Computed values

Q: What does HSE give for phosphorus on the oxygen site (PO) in monoclinic HfO2 (O site, CN = 4 (Hf), d_avg = 2.20 Å, M = 0 μB (q = +3), 1 μB (q = +2), metastable at q = +2) (remark: it has rearranged away from the named sites; one charge is never the lowest (negative U); the host also self-traps holes; such values missed their lab check)?
A: The emission width at 0 K (hole capture at charge +2) is 0.51 eV.

Task: estimate the r²SCAN result for W on the Ru site at the Σ3 (112)[1-10] symmetric tilt grain boundary of CsCl-type RuAl (solute concentration per unit boundary area: 4.59 nm⁻²) (remark: the solute changed the boundary's structure).
Answer: shortest W-Ru distance 2.41 Å, shortest W-Al distance 2.59 Å, Bader charge of the W solute -0.44 e and expansion normal to the boundary, relative to the clean one 0.10 Å

Q: What does B2GP-PLYP-D3(BJ)//ωB97X-D3(BJ) give for gaseous SiHBr2I (name: dibromoiodosilane) (remark: not checked against measurements)?
A: The adiabatic electron affinity is 1.13 eV and the anion vertical detachment energy is 2.62 eV.

Task: estimate the ωB97M-V//r²SCAN+rVV10 result for atomic H on bare alpha-Al2O3(0001) (0.73 adsorbates per nm²) (remark: not checked against measurements).
Answer: adsorption energy (negative if bound) -0.97 eV and adsorption energy (against half a free H2 molecule) 1.39 eV

Task: estimate the HSE06-D3//r²SCAN+rVV10 result for AlMe2(OiPr) adsorbed on a free monolayer of h-BN (adsorbed without dissociation, 0.74/nm²) (remark: not checked against measurements; counts from the monomer, though the vapour can be largely dimers).
Answer: adsorption energy (negative if bound) -0.69 eV

Task: estimate the B3LYP-D4/C-PCM result for the reaction in which HF, acting with H3PO4, splits the Si–O bond of Si(CH3)3–OSiH3 (a cluster model of a low-dielectric-constant organosilicate) in water (direct mechanism with no adduct intermediate, 3 additional explicit waters, preformed etchant complex at 1 mol/L) (remark: this method missed its lab check).
Answer: Gibbs energy rise at 25 °C (between the two points that set ωB97M-V's barrier) 104.8 kJ/mol

Task: estimate the DFT-LDA result for a (111) superlattice composed of the perovskites SrTiO3 and CaHfO3 (3 and 1 cation planes in turn, stress-free, space group R3, pseudocubic axes a ≤ b ≤ c) (remark: the same calculation in r2SCAN+rVV10 missed its lab check; the cell is polar, so this may be a frozen ferroelectric's response; omits the quantum motion that keeps real SrTiO3 non-polar).
Answer: soft-mode frequency along a 176 cm-1, soft-mode frequency along b 175 cm-1, soft-mode frequency along c 175 cm-1, soft-mode share of the ionic permittivity along a 0.28, soft-mode share of the ionic permittivity along b 0.17 and soft-mode share of the ionic permittivity along c 0.28

Q: What does r²SCAN+rVV10//rev-vdW-DF2 give for the reaction SiCl2CH2CHCH2* → SiClCH2CHCH2* + Cl* on Si-terminated MnP-type RhSi(011) (axes b < a < c) (remark: the same calculation in rev-vdW-DF2 missed its lab check; no saddle, as the path falls straight to the products)?
A: The energy of the proposed path's top above the adsorbed reactant is 0.07 eV.

Task: estimate the r²SCAN + T-matrix and Boltzmann transport result for tungsten on the boron site (WB) in cubic AsB (F-43m, #216) (-1 charge state, W relaxes to an interstitial-like position next to the vacated site, phonon scattering by free carriers not included) (remark: this method missed its lab check on dopants that give free carriers; rough, as its electronic state depends on the k-points).
Answer: threshold defect concentration (lowering the lattice thermal conductivity at 300 K by 10%) 1.7e+17 cm⁻³ and threshold defect concentration (lowering the lattice thermal conductivity at 300 K by 50%) 1.7e+18 cm⁻³

Q: What does r²SCAN give for the twin boundary on (012) in C54 TiSi2 (in the a<b<c setting)?
A: The shortest Si-Si distance is 2.33 Å, the shortest Si-Ti distance is 2.46 Å and the shortest Ti-Ti distance is 2.96 Å.

Task: estimate the r²SCAN+rVV10 result for Si(OEt)4 adsorbed on fluorinated monoclinic ZrO2(-111), with 18.0 F per nm² (adsorbed without dissociation, 0.75/nm²) (remark: not checked against measurements; the surface is metastable, as it has a lower form; a bond of the surface opens).
Answer: adsorption energy (negative if bound) -1.64 eV

Task: estimate the r²SCAN result for an O atom (bonded to 2 In and 1 Ga; 3.54 Å from the defect) at an O vacancy (charge +2; the missing O was bonded to 4 In; nearest metals In at 2.0 Å, In at 2.2 Å, In at 2.3 Å, In at 3.0 Å and Ga at 3.2 Å) in amorphous oxide of In and Ga in the atomic ratio 3:1 (remark: not checked against measurements; a learned potential made the glass; without the cell's charged background, about 0.2 eV higher per unit of positive charge; with the core hole its sign may differ).
Answer: initial-state O 1s binding-energy shift (relative to its element's mean in the defect-free film) 0.12 eV and initial-state O 1s binding-energy shift (relative to the same atom without the defect) 0.42 eV